{"compound": "AgBTe2", "space_group": "I-42d", "method": "DFT-r2SCAN", "density [g/cm³]": 6.39, "cohesive energy [eV/atom]": 3.25}
{"compound": "Mg2GeO4", "space_group": "Pnma", "system": "(100) surface", "method": "r2SCAN+rVV10", "surface energy [J/m²]": 1.34}